{"formula": "ErY2CuO6", "sg": "C2/m", "xc": "r2SCAN", "elastic shear modulus [GPa]": 65, "modulus of elasticity in tension [GPa]": 171}
{"formula": "SrPtSiO5", "sg": "C2/c", "xc": "r2SCAN", "volume [Å³/atom]": 12}
{"formula": "In13Cd2Pt8LiCs", "sg": "P4/nmm, tetragonal", "xc": "r²SCAN+rVV10", "ρ [g/cm³]": 10.37, "signed distance to the hull of all other phases (positive above) [meV atom⁻¹]": 14, "E_coh [eV/atom]": 4.07, "total DOS at the Fermi energy [per eV per atom]": 0.35}
{"formula": "NiScSi(101) surface", "sg": "Pnma, orthorhombic", "xc": "PET-MAD, on structures that it relaxed and DFT didn't", "remark": "on (101), next to Ni, Sc and Si", "dissociative adsorption barrier of gas-phase N2 (MLIP, on MLIP-relaxed structures) [eV]": 0.42, "ΔE‡(N2* dissociation, MLIP//MLIP) [eV]": 1.13, "MLIP transition-state energy for N2 dissociation on MLIP-relaxed structures [eV]": 0.42, "co-adsorption energy of neighbouring N2 fragments from a machine-learning interatomic potential at its own optimised geometries [eV]": -0.91}